Task: estimate the DFT-r2SCAN result for ZnAl2Se2S2 (Pm).
Answer: ratio of bulk modulus to shear modulus 1.72, longitudinal elastic wave velocity (vl) 4.70 km s⁻¹, speed of sound (transverse waves) 2.69 km s⁻¹, average sound velocity 2.99 km s⁻¹, ΘD 313 K and minimal lattice thermal conductivity (k_min) 0.69 W/mK

Q: What does DFT-r2SCAN give for antipolar orthorhombic ZrO2?
A: The ratio of bulk modulus to shear modulus is 2.20, the longitudinal elastic wave velocity (vl) is 7.62 km s⁻¹, the speed of sound (transverse waves) is 4.06 km s⁻¹, the average sound velocity is 4.53 km s⁻¹, the ΘD is 592 K and the minimal lattice thermal conductivity (k_min) is 1.7 W/mK.
In experiments on ZrO2 (phase not stated), the longitudinal speed of sound is 7020 m/s, or 7.02 km/s (ceramic, sample density 5.70 g/cm3) and the transverse speed of sound is 3660 m/s (ceramic, sample density 5.70 g/cm3).

Q: What does r2SCAN+U give for NaMnZr2F11 (C2/m, monoclinic)?
A: The ratio of bulk modulus to shear modulus is 2.71, the longitudinal elastic wave velocity (vl) is 5.31 km s⁻¹, the speed of sound (transverse waves) is 2.64 km s⁻¹, the average sound velocity is 2.96 km s⁻¹, the ΘD is 359 K and the minimal lattice thermal conductivity (k_min) is 0.98 W/mK.

Q: What does r2SCAN+U give for Ba2La2CoTe2O12 (R-3, rhombohedral)?
A: The ratio of bulk modulus to shear modulus is 2.02, the longitudinal elastic wave velocity (vl) is 5.16 km s⁻¹, the speed of sound (transverse waves) is 2.81 km s⁻¹, the average sound velocity is 3.14 km s⁻¹, the ΘD is 390 K and the minimal lattice thermal conductivity (k_min) is 1.0 W/mK.

Q: What does DFT-r2SCAN give for ScMgPtAu (F-43m) (remark: metallic, and in good metals electrons carry most of the heat)?
A: The ratio of bulk modulus to shear modulus is 3.07, the longitudinal elastic wave velocity (vl) is 4.00 km s⁻¹, the speed of sound (transverse waves) is 1.91 km s⁻¹, the average sound velocity is 2.15 km s⁻¹, the ΘD is 246 K and the minimal lattice thermal conductivity (k_min) is 0.65 W/mK.

Task: estimate the DFT-r2SCAN result for BaGeB2Se6 (P1, triclinic).
Answer: ratio of bulk modulus to shear modulus 1.72, longitudinal elastic wave velocity (vl) 3.69 km s⁻¹, speed of sound (transverse waves) 2.11 km s⁻¹, average sound velocity 2.34 km s⁻¹, ΘD 244 K and minimal lattice thermal conductivity (k_min) 0.54 W/mK

Task: estimate the DFT-r2SCAN result for TaNb2In (Cmmm, orthorhombic) (remark: metallic, and in good metals electrons carry most of the heat).
Answer: ratio of bulk modulus to shear modulus 3.15, longitudinal elastic wave velocity (vl) 4.59 km s⁻¹, speed of sound (transverse waves) 2.17 km s⁻¹, average sound velocity 2.44 km s⁻¹, ΘD 273 K and minimal lattice thermal conductivity (k_min) 0.70 W/mK

Q: What does r2SCAN+rVV10 give for ordered BeBr1.5Cl0.5 (Cm, monoclinic)?
A: The ratio of bulk modulus to shear modulus is 1.65, the longitudinal elastic wave velocity (vl) is 2.60 km s⁻¹, the speed of sound (transverse waves) is 1.51 km s⁻¹, the average sound velocity is 1.67 km s⁻¹, the ΘD is 170 K and the minimal lattice thermal conductivity (k_min) is 0.36 W/mK.

Q: What does DFT-r2SCAN give for CaCuP2O7 (P-1)?
A: The ratio of bulk modulus to shear modulus is 1.69, the longitudinal elastic wave velocity (vl) is 5.66 km s⁻¹, the speed of sound (transverse waves) is 3.26 km s⁻¹, the average sound velocity is 3.62 km s⁻¹, the ΘD is 476 K and the minimal lattice thermal conductivity (k_min) is 1.3 W/mK.

Q: What does DFT-r2SCAN give for SrCu2Si (Pmmn) (remark: metallic, and in good metals electrons carry most of the heat)?
A: The ratio of bulk modulus to shear modulus is 2.01, the longitudinal elastic wave velocity (vl) is 4.59 km s⁻¹, the speed of sound (transverse waves) is 2.51 km s⁻¹, the average sound velocity is 2.80 km s⁻¹, the ΘD is 310 K and the minimal lattice thermal conductivity (k_min) is 0.74 W/mK.

Task: estimate the DFT-r2SCAN result for LaScO3 (P63/mmc, hexagonal).
Answer: ratio of bulk modulus to shear modulus 2.34, longitudinal elastic wave velocity (vl) 6.74 km s⁻¹, speed of sound (transverse waves) 3.51 km s⁻¹, average sound velocity 3.93 km s⁻¹, ΘD 474 K and minimal lattice thermal conductivity (k_min) 1.3 W/mK

Task: estimate the r2SCAN+rVV10 result for AgTeSe2 (P4/mmm) (remark: metallic, and in good metals electrons carry most of the heat).
Answer: ratio of bulk modulus to shear modulus 3.54, longitudinal elastic wave velocity (vl) 3.78 km s⁻¹, speed of sound (transverse waves) 1.71 km s⁻¹, average sound velocity 1.93 km s⁻¹, ΘD 201 K and minimal lattice thermal conductivity (k_min) 0.49 W/mK